1. cubic Sc2O3 (Ia-3), neutral Sc interstitial, 40-atom cell: HSEsol (remark: doubtful) net spin magnetization integrated over the cell 1 Bohr magnetons
2. CdHgZnS3 (P3m1), Ag substituting for Cd (site 2 of 2), 25% Ag: r2SCAN (remark: doubtful) net spin magnetization integrated over the cell 0.206 Bohr magnetons, maximum local spin moment 0.042 Bohr magnetons
3. NaCl-type sodium iodide, neutral V(I), 32-atom cell: r2SCAN net spin magnetization integrated over the cell 1 Bohr magnetons, maximum local spin moment 0.021 Bohr magnetons
4. potassium perrhenate (C2/c), neutral H(i), 24-atom cell: LDA net spin magnetization integrated over the cell 1 Bohr magnetons
5. ordered AlP0.75As0.25 (Amm2), Sn(P) (site 2 of 2), 1 in 18: rVV10 net spin magnetization integrated over the cell 0.906 Bohr magnetons, maximum local spin moment 0.180 Bohr magnetons
6. SnSi5Ge6 (P3m1), neutral V(Ge) (site 1 of 6), 36-atom cell: rSCAN (remark: doubtful: the moment doesn't fit the electron count, so bands are partly filled on this k-mesh) net spin magnetization integrated over the cell 0.702 Bohr magnetons, maximum local spin moment 0.092 Bohr magnetons
7. SnSiGe2 (P3m1), In substituting for Si (site 3 of 3), 1 in 9: optB86b-vdW (remark: doubtful) net spin magnetization integrated over the cell 0.001 Bohr magnetons, maximum local spin moment 0.000 Bohr magnetons
8. AlGaB4N6 (P3m1), neutral V(N) (site 3 of 6), 48-atom cell: PBE (remark: doubtful) net spin magnetization integrated over the cell 1 Bohr magnetons
9. Al3NO3 (R-3m), C(N), 1 in 4: PBEsol net spin magnetization integrated over the cell 1 Bohr magnetons, maximum local spin moment 0.409 Bohr magnetons
10. ordered Sn0.2Si0.8C (P3m1), neutral V(C) (site 3 of 5), 30-atom cell: PBE (remark: doubtful) net spin magnetization integrated over the cell 0.320 Bohr magnetons, maximum local spin moment 0.039 Bohr magnetons
11. potassium bromide (R-3m), S(Br), under -2.4% of biaxial strain in the (111) plane, 1 in 16: TPSS (remark: doubtful: the cell isn't fully relaxed) net spin magnetization integrated over the cell 0.999 Bohr magnetons, maximum local spin moment 0.500 Bohr magnetons
12. Al5GaAs6 (P3m1), Si(As) (site 4 of 6), 4.17% Si: HSE06 (remark: doubtful) net spin magnetization integrated over the cell 0.000 Bohr magnetons, maximum local spin moment 0.000 Bohr magnetons
13. NbW2VS8 (Pmm2), neutral antisite vanadium on the W sublattice (site 2 of 2), 24-atom cell: HSE06 net spin magnetization integrated over the cell 4.789 Bohr magnetons, maximum local spin moment 1.240 Bohr magnetons
14. baddeleyite-type hafnium oxide, neutral F(i), 24-atom cell: AM05 net spin magnetization integrated over the cell 1 Bohr magnetons, maximum local spin moment 0.448 Bohr magnetons
15. Sc3PO7 (R3m), F(O) (4-fold site), 3.57% F: PBEsol (remark: doubtful: the moment doesn't fit the electron count, so bands are partly filled on this k-mesh) net spin magnetization integrated over the cell 0.740 Bohr magnetons, maximum local spin moment 0.046 Bohr magnetons
16. Cs3RbBr2I2 (R-3m), neutral Br vacancy, 32-atom cell: r2SCAN net spin magnetization integrated over the cell 1 Bohr magnetons, maximum local spin moment 0.018 Bohr magnetons
17. Y3LaO6 (P3m1), Ca(Y) (site 1 of 3), 1 in 12: r²SCAN+D3(BJ)-ATM net spin magnetization integrated over the cell 1 Bohr magnetons, maximum local spin moment 0.260 Bohr magnetons
18. ordered Ge0.2Si0.8 (Cm), Mg(Si) (site 1 of 8), 1 in 24: PW91 (remark: doubtful: the moment doesn't fit the electron count, so bands are partly filled on this k-mesh) net spin magnetization integrated over the cell 0.873 Bohr magnetons, maximum local spin moment 0.055 Bohr magnetons
19. B3P2N (Cmc21), O(P), 1 in 16: PBEsol net spin magnetization integrated over the cell 1 Bohr magnetons, maximum local spin moment 0.129 Bohr magnetons
20. nickel orthotellurate (R3), Cl(O) (site 2 of 2), 1 in 24: PBEsol (remark: not the ground state) net spin magnetization integrated over the cell 23.07 Bohr magnetons, maximum local spin moment 1.552 Bohr magnetons
21. ordered Sn0.5Si0.5O2 (Cmmm), Bi(Sn), under +2% of biaxial strain in the (001) plane ({001} on the underlying tetragonal axes), 1 in 4: r2SCAN (remark: doubtful) net spin magnetization integrated over the cell 0.451 Bohr magnetons, maximum local spin moment 0.080 Bohr magnetons
22. α-cristobalite SiO2 (P41212), neutral Si vacancy, 24-atom cell: PBE net spin magnetization integrated over the cell 4 Bohr magnetons, maximum local spin moment 0.923 Bohr magnetons
23. SnSi2Ge3 (Cm), neutral Ge vacancy (site 4 of 4), 36-atom cell: r2SCAN (remark: doubtful) net spin magnetization integrated over the cell 0.250 Bohr magnetons, maximum local spin moment 0.058 Bohr magnetons
24. Sr2BN2Br (R-3m), S substituting for Br, 1 in 4: PBEsol net spin magnetization integrated over the cell 0.999 Bohr magnetons, maximum local spin moment 0.168 Bohr magnetons